| compound | case | functional | remark | result |
|---|---|---|---|---|
| gaseous CoOCl2 | name: dichlorooxocobalt | ωB97M-V//ωB97X-D3(BJ) | - | ground state multiplicity M 4 |
| gas-phase ion-pair production with cation rearrangement (e⁻ + MoH2F → MoH2⁺ + F⁻ + e⁻) | - | CCSD(T)//ωB97X-D3(BJ) | not checked against measurements | thermodynamic threshold energy at 0 K 8.86 eV |
| amorphous Al2O3 with 7.2 OH/nm² | reaction O-[C5H15N2Si]* + MoO2Cl2 → O-MoOCl2(O[C5H15N2Si])* at a full inhibitor layer of tris(dimethylamino)(methyl)silane (bound by SiMe(NMe2)3 + H* → SiC5H15N2* + C2H7N; 1.8 per nm²), 1.11 nm² surface unit cell | optB88-vdW//r2SCAN+rVV10 | not checked against measurements; one patch of a glass that a learned potential made; other bonds change too; the slab has a lower form | TS energy relative to separated reactants -0.04 eV; ETS − EIS, with the adsorbed state as initial state (IS) 1.25 eV; reaction energy from the separated reactants to the adsorbed products -0.77 eV |
| amorphous In-Ga-Zn-O (In:Ga:Zn = 2:2:1) | O atom (bonded to 1 In and 2 Ga at 1.83 to 2.29 Å), quenched, defect-free, sample ID 8 | r2SCAN with semicore states | such values missed their lab check; a learned potential made the glass | oxygen-17 quadrupolar coupling C_Q 5.33 MHz |
| Nb(110) with its terrace covered by 7.3 F per nm² | etch step *NbF2 + *F → NbF3(g) (the Nb is an adatom, and takes F from the terrace), surface unit cell of 1.23 nm² | RPBE//r2SCAN+rVV10 | not checked against measurements | activation energy 0.63 eV; Ea,rev (from the adsorbed products) 0.02 eV |
| 2H-tungsten diselenide | Sb substituting for W | HSE06 hybrid DFT | - | distance between Sb and its nearest neighbor Se in the 0 charge state 2.60 angstrom; Sb displacement from the ideal lattice site, charge state 0 0.30 angstrom; distance between Sb and its nearest neighbor Se in the -1 charge state 2.61 angstrom; Sb displacement from the ideal lattice site, charge state -1 0.29 angstrom; distance between Sb and its nearest neighbor Se in the -2 charge state 2.65 angstrom; Sb displacement from the ideal lattice site, charge state -2 0.17 angstrom |
| the gas-phase dissociation NbFCl4⁺ → NbFCl3 + Cl⁺ | - | ωB97M-V//ωB97X-D3(BJ) | not checked against measurements | dissociation energy D_0 5.50 eV |
| an isolated pair of neutral He and Be atoms | lowest electronic state found | scalar-relativistic r2SCAN | - | HOMO energy at 2 Å -5.24 eV; HOMO energy at 2.2 Å -5.40 eV; HOMO energy at 2.4 Å -5.51 eV; HOMO energy at 2.6 Å -5.59 eV; HOMO energy at 2.8 Å -5.64 eV; HOMO energy at 3 Å -5.68 eV |